| Compound | Space group | Theory | Remark | Volume [Å³ per atom] |
|---|---|---|---|---|
| Ca2HfZrGe2O10 | P-1 | r²SCAN | doubtful: the cells may differ in a second way, such as a distortion that only some of them made, so their differences needn't come from the stated change | 13.2 |